DFT results

ZnAs2Te [R3m], +0.5% biaxial strain in the (0001) plane by r²SCAN+D3(BJ) -> mean atomic volume 25 Å³ per atom
Sn2Cd2S3Se [Pmm2, orthorhombic] by DFT (PBEsol) -> enthalpy of formation -0.3 eV atom⁻¹
HfTiNi2Si2 [R3m, rhombohedral] by DFT-LDA -> harmonic average of the effective mass of holes over crystal directions 0.945 m₀
Co2PtCu4 [Imm2, orthorhombic] by hybrid DFT (HSE06) -> calculated E_gap 0.0 eV
FeNiAs [P-62m, hexagonal] by SevenNet-0 (machine-learned potential) (remark: without LO-TO splitting) -> top zone-centre optical mode 287 cm^-1
SrY2Te4 [P2/m, monoclinic] by hybrid DFT (HSE06) -> B0 32 GPa
Cs3Na3P2 [P3m1] by MACE-MPA-0 (machine-learned potential) -> lowest optical phonon frequency at Γ (imaginary shown as negative) 19.41 cm^-1
MnPt9Au2 [P4/mmm, tetragonal], +0.75% biaxial strain in the (100) plane by DFT (r2SCAN) -> DOS near EF (about ±0.4 eV) 0.816 states/eV per atom, DOS spin polarization near EF 2.24 %, largest local spin magnetic moment μ_spin 4.128 μ_B
MnRhCoSi [F-43m, cubic], -3% biaxial strain in the (001) plane by DFT-LDA -> net magnetic moment μ 1.1 μ_B/atom
Ni3IrPt4 [I4/mmm, tetragonal] by DFT (PBEsol) -> enthalpy of formation 0.0 eV atom⁻¹
CsRbMgH4 [Cmcm] by SCAN+rVV10 -> enthalpy of formation -0.4 eV atom⁻¹
CoCuAl2 [P4/mmm], on the lattice of RuCuAl2 by BEEF-vdW (remark: without LO-TO splitting) -> top zone-centre optical mode 366 cm^-1